First-principles data

- AuSbS2 (space group R-3m): PET-OMAD-S (machine-learned potential) lowest ω_opt(Γ) (< 0 if imaginary) 82.32 cm-1
- C15 KBi2, under biaxial strain of +2.4% in the (001) plane: PBE+D3(BJ) (remark: doubtful: the k-mesh, or the interpolation on it, may be too coarse) cell volume per atom 35.7 Å³ per atom
- CaZn3O4 (space group Amm2), under biaxial strain of +1% in the (010) plane: PBEsol electron effective mass 0.22 m₀
- In4GaPAs4 (space group I4mm): LDA cell volume per atom 21.0 Å³ per atom
- K2TaNbO6 (space group Pm), under biaxial strain of -3% in the (001) plane: PBEsol largest K–ligand distance in the first coordination shell 2.984 Å, out-of-plane strain normal to (001) 4.098 %
- Ge3Si2 (space group R3m), (100) plane strained biaxially by +3%, remaining dimensions unchanged: PBEsol (remark: doubtful) strain energy per atom 22.57 meV atom⁻¹
- SnCdS2 (space group R-3m), at the lattice parameters of PbCdS2: HSE06@PBE calculated electronic band gap 0.80 eV
- VN (space group P6_3mc): PBE (remark: doubtful: it includes the strain energy of another functional's geometry) E_form -0.74 eV per atom; vs expt.: VN (fcc, Fm-3m): formation enthalpy = -217.1 kJ/mol
- Fe5CuSe6 (space group R-3), under biaxial strain of +0.5% in the (0001) plane: PBE total magnetic moment per atom 0.87 μB per atom
- WGeSi (space group Cmcm): r2SCAN cell volume per atom 14.3 Å³ per atom
- Nb2CSn MAX phase: PBE DOS near EF (about ±0.2 eV) 0.456 states/eV per atom
- SnSiO4 (space group F-43m): rSCAN (remark: doubtful) harmonic mean of the directional hole effective masses 2.529 m₀
- Zn2AlTaO6 (space group Fm-3m): PBEsol D_calc 6.673 g/cm³, mean NN distance 2.013 Å, length of lattice vector a 7.564 Å, Zn-site bond length averaged over the 12 nearest neighbours 2.675 Å
- Nb3VN4 (space group P-6m2): r2SCAN DOS near EF (about ±0.2 eV) 0.113 states/eV per atom
- Y2TaNbO8 (space group C2), -1.2% uniaxial strain parallel to [100]: PBEsol strain energy per atom 1.161 meV atom⁻¹, axial stress under uniaxial loading (tensile positive) -2.433 GPa
- WSeTe (space group Pm): optB88-vdW E_form -0.23 eV per atom
- SnGe2O6 (space group C2), under biaxial strain of -2.4% in the (001) plane: HSE06@PBE calculated direct gap Eg,dir 4.498 eV
- SnGePCl, two-dimensional (2D) nanosheet: PBEsol (remark: doubtful: the k-points may have missed a band edge, or a crossing of bands) electron effective mass 0.49 m₀
- Sr2ZrHfO6 (space group Amm2), initial symmetry: Cm (No. 8): PBEsol cell volume per atom 14.0 Å³ per atom
- Ni2Ge (space group P6_3/mmc), at the lattice parameters of Pd2Ge: PBE total magnetic moment per atom 0.03 μB per atom
- Pd2NiSi6 (space group I4/mmm): PBE DOS near EF (about ±0.2 eV) 0.330 states/eV per atom
- Zr2Cd (space group I4/mmm): PBE D_calc 7.281 g/cm³, mean NN distance 3.092 Å, length of lattice vector a 3.092 Å, lattice constant c 14.07 Å, Zr-site bond length averaged over the 12 nearest neighbours 3.159 Å
- SrVP2 (space group I4/mmm): PBE (remark: doubtful: it includes the strain energy of another functional's geometry) E_form -0.79 eV per atom
- TaVMo2P4 (space group Pmm2): PET-OMat-S (machine-learned potential) (remark: without LO-TO splitting) highest optical phonon frequency at Γ 413 cm-1